DFT results

La interstitial in a-Y2Si2O7, charge state +2, averaged over the lowest-energy site in each cell; r²SCAN (remark: a learned potential made the glass; charge or spin leaves the guest in some cells); net atomic charge of La from Bader analysis: 2.14 e; net spin magnetization: 1 μB
La interstitial in a-Ru50Zr50, relaxed from the largest voids, site-averaged; r²SCAN (remark: a learned potential made the glass); Bader partial charge of lanthanum at rest, not at the saddle point: 0.85 e; volume enclosed by the zero-flux surfaces around La at its equilibrium site: 21.0 Å3; magnetic moment of La at rest: 0 μB; nearest-neighbor distance of La in the relaxed structure: 2.65 angstrom
zirconium nitride in Fm-3m, cubic, La_Zr defect; r²SCAN; q_Bader(La): 1.44 e; atomic magnetic moment of lanthanum: 0 μB; trace of the relaxation volume tensor: 10.6 Å3; nearest La–N separation: 2.45 angstrom
La interstitial in a-MgSiO3, defect charge +3, ensemble average over cells; r²SCAN (remark: a learned potential made the glass); Bader charge of La at the transition state of migration: 2.20 e; total spin magnetic moment at the top of the migration barrier: 0.0 μB; nearest-neighbor distance of La at the transition state of migration: 2.25 angstrom; E_strain(TS) of the amorphous host, migration: 6.25 eV
palladium silicide in P-62m, hexagonal, vacancy-mediated migration of lanthanum, occupying the Pd lattice site, associated with a missing Pd atom; r²SCAN; Bader charge on La in the most stable configuration: 1.60 e; μ(La) in the lowest-energy state: 0 μB; defect-induced volume change upon relaxation, lowest-energy state: 16.0 Å3; closest La-Pd contact in the lowest-energy structure: 2.90 angstrom; closest La-Si contact in the lowest-energy structure: 3.10 angstrom
La at an W site in a-Ru46W28N26, averaged over sites; r²SCAN (remark: a learned potential made the glass); net atomic charge of La from Bader analysis: 1.52 e; volume of the Bader basin of La: 17.9 Å3; on-site magnetic moment of La: 0 μB; shortest interatomic distance from La: 2.46 angstrom
La interstitial in a-Ni50Ta50, relaxed from the largest voids, site-averaged; r²SCAN (remark: a learned potential made the glass); net atomic charge of La from Bader analysis, saddle point of the easiest hop: 0.77 e; atomic volume of La from Bader analysis, saddle point of the easiest hop: 19.1 Å3; magnetic moment of La at the saddle point of the jump with the lowest migration barrier: 0 μB; La nearest-neighbor distance in the transition state of the easiest hop: 2.45 angstrom
an extra La atom in amorphous GeO2, charge +1, mean over cells; r²SCAN (remark: a learned potential made the glass); Q_Bader(La) at the initial minimum of the migration path: 2.26 e; total magnetisation at the starting point of the migration path: 0.0 μB; closest-atom distance from La at the starting site for migration: 2.12 angstrom; E_strain(IS) of the amorphous host, migration: 5.83 eV